Calculated properties

Task: estimate the r2SCAN + T-matrix and Boltzmann transport result for Zr at a substitutional site in C in Fd-3m, no. 227 (neutral, defect concentration 1 × 10²⁰ cm⁻³) (remark: this method missed its lab check).
Answer: ⟨τph-def⁻¹⟩ at 4 THz (IFC perturbation only) 0.52 ns⁻¹, ⟨τph-def⁻¹⟩ at 6 THz (IFC perturbation only) 2.8 ns⁻¹, ⟨τph-def⁻¹⟩ at 8 THz (IFC perturbation only) 11 ns⁻¹, ⟨τph-def⁻¹⟩ at 12 THz (IFC perturbation only) 190 ns⁻¹, ⟨τph-def⁻¹⟩ at 16 THz (IFC perturbation only) 190 ns⁻¹ and ⟨τph-def⁻¹⟩ at 24 THz (IFC perturbation only) 140 ns⁻¹

Q: What does r2SCAN + T-matrix and Boltzmann transport give for Cl on O's site in β-Ga2O3 in C2/m (threefold (two octahedral Ga neighbors) O site, charge +1, no free-carrier scattering, 1e20 defects/cm³) (remark: this method missed its lab check on dopants that give free carriers; the defect's scattering is probably a little low)?
A: The ⟨τph-def⁻¹⟩ at 1.5 THz (IFC perturbation only) is 0.85 ns⁻¹, the ⟨τph-def⁻¹⟩ at 2 THz (IFC perturbation only) is 4.1 ns⁻¹, the ⟨τph-def⁻¹⟩ at 3 THz (IFC perturbation only) is 33 ns⁻¹, the ⟨τph-def⁻¹⟩ at 4 THz (IFC perturbation only) is 55 ns⁻¹ and the ⟨τph-def⁻¹⟩ at 6 THz (IFC perturbation only) is 65 ns⁻¹.

Task: estimate the PBEsol (partly with r2SCAN force constants) + T-matrix and Boltzmann transport result for vanadium replacing Si in zinc-blende GeSi (ordered configuration, -1 charge state, 2 unpaired spins, carrier scattering excluded, defect density 1e20 cm⁻³) (remark: the same calculation in r2SCAN missed its lab check on dopants that give free carriers; leaves out scattering by the defect's spin or reorientation; from a small supercell, whose images affect the defect strongly; the real, disordered material conducts heat much less well).
Answer: ⟨τph-def⁻¹⟩ at 0.5 THz (IFC perturbation only) 0.045 ns⁻¹, ⟨τph-def⁻¹⟩ at 1 THz (IFC perturbation only) 0.85 ns⁻¹, ⟨τph-def⁻¹⟩ at 1.5 THz (IFC perturbation only) 6.7 ns⁻¹, ⟨τph-def⁻¹⟩ at 2 THz (IFC perturbation only) 97 ns⁻¹, ⟨τph-def⁻¹⟩ at 3 THz (IFC perturbation only) 91 ns⁻¹ and ⟨τph-def⁻¹⟩ at 4 THz (IFC perturbation only) 73 ns⁻¹

Task: estimate the PBEsol (partly with r2SCAN force constants) + T-matrix and Boltzmann transport result for Zn in an interstitial position in 4H-SiC in P63mc, no. 186 (4H structure, charge state +2, electron-phonon scattering not included, defect density 1e20 cm^-3) (remark: the same calculation in r2SCAN missed its lab check on dopants that give free carriers; the defect's scattering is probably a little low).
Answer: ⟨τph-def⁻¹⟩ at 2 THz (IFC perturbation only) 0.087 ns⁻¹, ⟨τph-def⁻¹⟩ at 3 THz (IFC perturbation only) 0.50 ns⁻¹, ⟨τph-def⁻¹⟩ at 4 THz (IFC perturbation only) 1.9 ns⁻¹, ⟨τph-def⁻¹⟩ at 6 THz (IFC perturbation only) 17 ns⁻¹, ⟨τph-def⁻¹⟩ at 8 THz (IFC perturbation only) 110 ns⁻¹ and ⟨τph-def⁻¹⟩ at 12 THz (IFC perturbation only) 160 ns⁻¹

Task: estimate the HSE06 (partly with r2SCAN force constants) + T-matrix and Boltzmann transport result for Be replacing B in zinc-blende BN (1×10²⁰ cm⁻³ of defects in the -1 charge state, neglecting phonon-carrier scattering) (remark: the same calculation in r2SCAN missed its lab check on dopants that give free carriers; the defect's scattering is probably a little low).
Answer: ⟨τph-def⁻¹⟩ at 3 THz (IFC perturbation only) 0.013 ns⁻¹, ⟨τph-def⁻¹⟩ at 4 THz (IFC perturbation only) 0.042 ns⁻¹, ⟨τph-def⁻¹⟩ at 6 THz (IFC perturbation only) 0.23 ns⁻¹, ⟨τph-def⁻¹⟩ at 8 THz (IFC perturbation only) 0.80 ns⁻¹, ⟨τph-def⁻¹⟩ at 12 THz (IFC perturbation only) 6.6 ns⁻¹ and ⟨τph-def⁻¹⟩ at 16 THz (IFC perturbation only) 37 ns⁻¹

Q: What does r2SCAN + T-matrix and Boltzmann transport give for Sb replacing Al in cubic AlP (neutral, defect concentration 1 × 10²⁰ cm⁻³) (remark: this method missed its lab check)?
A: The ⟨τph-def⁻¹⟩ at 1 THz (IFC perturbation only) is 4.7 ns⁻¹, the ⟨τph-def⁻¹⟩ at 1.5 THz (IFC perturbation only) is 71 ns⁻¹, the ⟨τph-def⁻¹⟩ at 2 THz (IFC perturbation only) is 740 ns⁻¹, the ⟨τph-def⁻¹⟩ at 3 THz (IFC perturbation only) is 120 ns⁻¹, the ⟨τph-def⁻¹⟩ at 4 THz (IFC perturbation only) is 110 ns⁻¹ and the ⟨τph-def⁻¹⟩ at 6 THz (IFC perturbation only) is 63 ns⁻¹.

Q: What does PBEsol (partly with r2SCAN force constants) + T-matrix and Boltzmann transport give for As replacing Si in beta-Si3N4 (1×10²⁰ cm⁻³ of defects in the +1 charge state, neglecting phonon-carrier scattering) (remark: the same calculation in r2SCAN missed its lab check on dopants that give free carriers; the defect's scattering is probably a little low; this method makes the pure crystal's conductivity far too high)?
A: The ⟨τph-def⁻¹⟩ at 2 THz (IFC perturbation only) is 0.041 ns⁻¹, the ⟨τph-def⁻¹⟩ at 3 THz (IFC perturbation only) is 0.50 ns⁻¹, the ⟨τph-def⁻¹⟩ at 4 THz (IFC perturbation only) is 0.52 ns⁻¹, the ⟨τph-def⁻¹⟩ at 6 THz (IFC perturbation only) is 2.7 ns⁻¹, the ⟨τph-def⁻¹⟩ at 8 THz (IFC perturbation only) is 13 ns⁻¹ and the ⟨τph-def⁻¹⟩ at 12 THz (IFC perturbation only) is 38 ns⁻¹.

Q: What does r2SCAN + T-matrix and Boltzmann transport give for Ga replacing Zn in ZnO (1×10²⁰ cm⁻³ of defects in the +1 charge state, neglecting phonon-carrier scattering) (remark: this method missed its lab check on dopants that give free carriers; the defect's scattering is probably a little low)?
A: The ⟨τph-def⁻¹⟩ at 1.5 THz (IFC perturbation only) is 0.53 ns⁻¹, the ⟨τph-def⁻¹⟩ at 2 THz (IFC perturbation only) is 1.5 ns⁻¹, the ⟨τph-def⁻¹⟩ at 3 THz (IFC perturbation only) is 11 ns⁻¹ and the ⟨τph-def⁻¹⟩ at 4 THz (IFC perturbation only) is 16 ns⁻¹.

Task: estimate the HSE06 (partly with r2SCAN force constants) + T-matrix and Boltzmann transport result for Zr on Ga's site in zinc-blende GaP in F-43m (charge +1, no free-carrier scattering, 1e20 defects/cm³) (remark: the same calculation in r2SCAN missed its lab check on dopants that give free carriers; the defect's scattering is probably a little low; from a small supercell, whose images affect the defect strongly).
Answer: ⟨τph-def⁻¹⟩ at 0.5 THz (IFC perturbation only) 0.034 ns⁻¹, ⟨τph-def⁻¹⟩ at 1 THz (IFC perturbation only) 0.62 ns⁻¹, ⟨τph-def⁻¹⟩ at 1.5 THz (IFC perturbation only) 4.2 ns⁻¹, ⟨τph-def⁻¹⟩ at 2 THz (IFC perturbation only) 22 ns⁻¹ and ⟨τph-def⁻¹⟩ at 3 THz (IFC perturbation only) 81 ns⁻¹

Q: What does PBEsol (partly with r2SCAN force constants) + T-matrix and Boltzmann transport give for Mn replacing Al in sapphire (Al2O3) (charge state +1, 3 unpaired electrons, free-carrier scattering neglected, defect concentration 1 × 10²⁰ cm⁻³) (remark: the same calculation in r2SCAN missed its lab check on dopants that give free carriers; the defect's scattering is probably a little low; leaves out scattering by the defect's spin or reorientation)?
A: The ⟨τph-def⁻¹⟩ at 2 THz (IFC perturbation only) is 0.070 ns⁻¹, the ⟨τph-def⁻¹⟩ at 3 THz (IFC perturbation only) is 0.41 ns⁻¹, the ⟨τph-def⁻¹⟩ at 4 THz (IFC perturbation only) is 1.4 ns⁻¹, the ⟨τph-def⁻¹⟩ at 6 THz (IFC perturbation only) is 9.4 ns⁻¹, the ⟨τph-def⁻¹⟩ at 8 THz (IFC perturbation only) is 24 ns⁻¹ and the ⟨τph-def⁻¹⟩ at 12 THz (IFC perturbation only) is 65 ns⁻¹.

Task: estimate the PBEsol (partly with r2SCAN force constants) + T-matrix and Boltzmann transport result for H replacing As in GaAs (charge state -2, off-site H (interstitial–vacancy-like), free-carrier scattering neglected, defect concentration 1×10²⁰ cm⁻³) (remark: the same calculation in r2SCAN missed its lab check on dopants that give free carriers; the defect's scattering is probably a little low; from a small supercell, whose images affect the defect strongly; rough, as an atom is too loosely held to be harmonic; rough, as it relaxed to another structure than r2SCAN's; that move may be an artifact of one k-point; rough, as its distortion may be an artifact of one k-point).
Answer: ⟨τph-def⁻¹⟩ at 0.5 THz (IFC perturbation only) 77 ns⁻¹, ⟨τph-def⁻¹⟩ at 1 THz (IFC perturbation only) 31 ns⁻¹, ⟨τph-def⁻¹⟩ at 1.5 THz (IFC perturbation only) 61 ns⁻¹, ⟨τph-def⁻¹⟩ at 2 THz (IFC perturbation only) 84 ns⁻¹, ⟨τph-def⁻¹⟩ at 3 THz (IFC perturbation only) 84 ns⁻¹ and ⟨τph-def⁻¹⟩ at 4 THz (IFC perturbation only) 220 ns⁻¹

Task: estimate the HSE06 (partly with r2SCAN force constants) + T-matrix and Boltzmann transport result for Ga on Al's site in AlSb in F-43m (neutral, 1e20 defects/cm³) (remark: the same calculation in r2SCAN missed its lab check).
Answer: ⟨τph-def⁻¹⟩ at 0.5 THz (IFC perturbation only) 0.00023 ns⁻¹, ⟨τph-def⁻¹⟩ at 1 THz (IFC perturbation only) 0.0069 ns⁻¹, ⟨τph-def⁻¹⟩ at 1.5 THz (IFC perturbation only) 0.088 ns⁻¹, ⟨τph-def⁻¹⟩ at 2 THz (IFC perturbation only) 0.83 ns⁻¹ and ⟨τph-def⁻¹⟩ at 3 THz (IFC perturbation only) 0.72 ns⁻¹

Task: estimate the HSE06 (partly with r2SCAN force constants) + T-matrix and Boltzmann transport result for P replacing As in cubic BAs (neutral, defect concentration 1 × 10²⁰ cm⁻³) (remark: the same calculation in r2SCAN missed its lab check).
Answer: ⟨τph-def⁻¹⟩ at 1.5 THz (IFC perturbation only) 0.0018 ns⁻¹, ⟨τph-def⁻¹⟩ at 2 THz (IFC perturbation only) 0.0065 ns⁻¹, ⟨τph-def⁻¹⟩ at 3 THz (IFC perturbation only) 0.055 ns⁻¹, ⟨τph-def⁻¹⟩ at 4 THz (IFC perturbation only) 0.41 ns⁻¹, ⟨τph-def⁻¹⟩ at 6 THz (IFC perturbation only) 3.2 ns⁻¹ and ⟨τph-def⁻¹⟩ at 8 THz (IFC perturbation only) 1.3 ns⁻¹

Q: What does PBEsol (partly with r2SCAN force constants) + T-matrix and Boltzmann transport give for Sr replacing In in bixbyite In2O3 in Ia-3, no. 206 (In position of site symmetry S6, defect charge -1, defect density 1E20/cm³, electron-phonon scattering not included) (remark: the same calculation in r2SCAN missed its lab check on dopants that give free carriers; the defect's scattering is probably a little low)?
A: The ⟨τph-def⁻¹⟩ at 0.5 THz (IFC perturbation only) is 0.013 ns⁻¹, the ⟨τph-def⁻¹⟩ at 1 THz (IFC perturbation only) is 0.23 ns⁻¹, the ⟨τph-def⁻¹⟩ at 1.5 THz (IFC perturbation only) is 16 ns⁻¹, the ⟨τph-def⁻¹⟩ at 2 THz (IFC perturbation only) is 24 ns⁻¹, the ⟨τph-def⁻¹⟩ at 3 THz (IFC perturbation only) is 35 ns⁻¹ and the ⟨τph-def⁻¹⟩ at 4 THz (IFC perturbation only) is 32 ns⁻¹.

Q: What does HSE06 (partly with r2SCAN force constants) + T-matrix and Boltzmann transport give for F on P's site in zinc-blende InP in F-43m (neutral, F relaxed off the site, like an interstitial beside a vacancy, 1e20 defects/cm³) (remark: the same calculation in r2SCAN missed its lab check; rough, as an atom is too loosely held to be harmonic)?
A: The ⟨τph-def⁻¹⟩ at 0.5 THz (IFC perturbation only) is 0.24 ns⁻¹, the ⟨τph-def⁻¹⟩ at 1 THz (IFC perturbation only) is 9.0 ns⁻¹, the ⟨τph-def⁻¹⟩ at 1.5 THz (IFC perturbation only) is 90 ns⁻¹, the ⟨τph-def⁻¹⟩ at 2 THz (IFC perturbation only) is 62 ns⁻¹ and the ⟨τph-def⁻¹⟩ at 3 THz (IFC perturbation only) is 84 ns⁻¹.

Q: What does PBEsol (partly with r2SCAN force constants) + T-matrix and Boltzmann transport give for Be on B's site in zinc-blende BP in F-43m (charge -1, no free-carrier scattering, 1e20 defects/cm³) (remark: the same calculation in r2SCAN missed its lab check on dopants that give free carriers)?
A: The ⟨τph-def⁻¹⟩ at 1.5 THz (IFC perturbation only) is 0.018 ns⁻¹, the ⟨τph-def⁻¹⟩ at 2 THz (IFC perturbation only) is 0.056 ns⁻¹, the ⟨τph-def⁻¹⟩ at 3 THz (IFC perturbation only) is 0.30 ns⁻¹, the ⟨τph-def⁻¹⟩ at 4 THz (IFC perturbation only) is 1.1 ns⁻¹, the ⟨τph-def⁻¹⟩ at 6 THz (IFC perturbation only) is 16 ns⁻¹ and the ⟨τph-def⁻¹⟩ at 8 THz (IFC perturbation only) is 60 ns⁻¹.

Q: What does HSE06 (partly with r2SCAN force constants) + T-matrix and Boltzmann transport give for F at a substitutional site in Si (q = +1, F relaxed off-site, no electron–phonon scattering, defect density 1e20 cm⁻³) (remark: the same calculation in r2SCAN missed its lab check on dopants that give free carriers; from a small supercell, whose images affect the defect strongly; rough, as an atom is too loosely held to be harmonic; rough, as it relaxed to another structure than r2SCAN's; that move may be an artifact of one k-point; rough, as its distortion may be an artifact of one k-point)?
A: The ⟨τph-def⁻¹⟩ at 1 THz (IFC perturbation only) is 100 ns⁻¹, the ⟨τph-def⁻¹⟩ at 1.5 THz (IFC perturbation only) is 60 ns⁻¹, the ⟨τph-def⁻¹⟩ at 2 THz (IFC perturbation only) is 140 ns⁻¹, the ⟨τph-def⁻¹⟩ at 3 THz (IFC perturbation only) is 140 ns⁻¹, the ⟨τph-def⁻¹⟩ at 4 THz (IFC perturbation only) is 180 ns⁻¹ and the ⟨τph-def⁻¹⟩ at 6 THz (IFC perturbation only) is 170 ns⁻¹.

Q: What does r2SCAN + T-matrix and Boltzmann transport give for Cr replacing Al in AlN (charge state +1, 2 unpaired electrons, free-carrier scattering neglected, defect concentration 1 × 10²⁰ cm⁻³) (remark: this method missed its lab check on dopants that give free carriers; the defect's scattering is probably a little low; leaves out scattering by the defect's spin or reorientation)?
A: The ⟨τph-def⁻¹⟩ at 2 THz (IFC perturbation only) is 0.089 ns⁻¹, the ⟨τph-def⁻¹⟩ at 3 THz (IFC perturbation only) is 0.44 ns⁻¹, the ⟨τph-def⁻¹⟩ at 4 THz (IFC perturbation only) is 1.4 ns⁻¹, the ⟨τph-def⁻¹⟩ at 6 THz (IFC perturbation only) is 8.6 ns⁻¹, the ⟨τph-def⁻¹⟩ at 8 THz (IFC perturbation only) is 32 ns⁻¹ and the ⟨τph-def⁻¹⟩ at 12 THz (IFC perturbation only) is 26 ns⁻¹.

Task: estimate the r2SCAN + T-matrix and Boltzmann transport result for Zn in an interstitial position in MgO (1×10²⁰ cm⁻³ of defects in the +2 charge state, neglecting phonon-carrier scattering) (remark: this method missed its lab check on dopants that give free carriers; the defect's scattering is probably a little low).
Answer: ⟨τph-def⁻¹⟩ at 2 THz (IFC perturbation only) 500 ns⁻¹, ⟨τph-def⁻¹⟩ at 3 THz (IFC perturbation only) 640 ns⁻¹, ⟨τph-def⁻¹⟩ at 4 THz (IFC perturbation only) 540 ns⁻¹, ⟨τph-def⁻¹⟩ at 6 THz (IFC perturbation only) 350 ns⁻¹, ⟨τph-def⁻¹⟩ at 8 THz (IFC perturbation only) 190 ns⁻¹ and ⟨τph-def⁻¹⟩ at 12 THz (IFC perturbation only) 310 ns⁻¹

Task: estimate the PBEsol (partly with r2SCAN force constants) + T-matrix and Boltzmann transport result for Cr replacing Ga in ZnInGaO4 in R3m, no. 160 (ordered configuration, +1 charge state, 2 unpaired spins, carrier scattering excluded, defect density 1e20 cm⁻³) (remark: the same calculation in r2SCAN missed its lab check on dopants that give free carriers; the defect's scattering is probably a little low; leaves out scattering by the defect's spin or reorientation; the real, disordered material conducts heat much less well).
Answer: ⟨τph-def⁻¹⟩ at 0.5 THz (IFC perturbation only) 0.0058 ns⁻¹, ⟨τph-def⁻¹⟩ at 1 THz (IFC perturbation only) 0.074 ns⁻¹, ⟨τph-def⁻¹⟩ at 1.5 THz (IFC perturbation only) 0.34 ns⁻¹, ⟨τph-def⁻¹⟩ at 2 THz (IFC perturbation only) 1.4 ns⁻¹, ⟨τph-def⁻¹⟩ at 3 THz (IFC perturbation only) 15 ns⁻¹ and ⟨τph-def⁻¹⟩ at 4 THz (IFC perturbation only) 19 ns⁻¹

Task: estimate the HSE06 (partly with r2SCAN force constants) + T-matrix and Boltzmann transport result for Y replacing Hf in m-HfO2 (1×10²⁰ cm⁻³ of defects in the -1 charge state, neglecting phonon-carrier scattering) (remark: the same calculation in r2SCAN missed its lab check on dopants that give free carriers; the defect's scattering is probably a little low; the host's anharmonic force constants fit less well than usual).
Answer: ⟨τph-def⁻¹⟩ at 1.5 THz (IFC perturbation only) 0.53 ns⁻¹, ⟨τph-def⁻¹⟩ at 2 THz (IFC perturbation only) 1.7 ns⁻¹, ⟨τph-def⁻¹⟩ at 3 THz (IFC perturbation only) 8.7 ns⁻¹, ⟨τph-def⁻¹⟩ at 4 THz (IFC perturbation only) 20 ns⁻¹, ⟨τph-def⁻¹⟩ at 6 THz (IFC perturbation only) 27 ns⁻¹ and ⟨τph-def⁻¹⟩ at 8 THz (IFC perturbation only) 56 ns⁻¹